Calculated properties

compound  space group  case  method  mean nearest-neighbor separation [angstrom]  shortest Mo–neighbor distance in the first coordination shell [angstrom]  longest Mo bond length in the first coordination shell [angstrom]
Mo3WO12  Cm  ε_biax = +2.4% in the (001) plane, all other strains zero  r2SCAN  1.758  1.737  1.777